| Formula | Symmetry | System | Theory | Calculated smallest direct gap [eV] | Energy relative to the unstrained cell [meV/atom] | Mean in-plane stress, positive in tension [GPa] |
|---|---|---|---|---|---|---|
| Cl6InK4Tl | C2/m | (010) biaxial strain, ε_∥ = +1.5%, ε_⊥ = 0 | HSE | 4.391 | 1.777 | 0.561 |